DFT results

- CrFe$_{2}$GaGe$_{2}$ (Cmmm): r2SCAN calculated band gap 0.00 eV
- BaAlH$_{3}$ (Cmcm): HSE06 calculated band gap 1.30 eV
- PtPS (C2/c): HSE06 calculated band gap 2.56 eV
- Cs$_{3}$SeS$_{2}$ (P-62m): HSE06 calculated band gap 2.11 eV